DFT results

[DFT-r2SCAN] Fe3CoRh4 (Im-3m): bulk modulus B_0 = 215 GPa
[DFT-r2SCAN] NbMoBC (Cmcm): bulk modulus B_0 = 311 GPa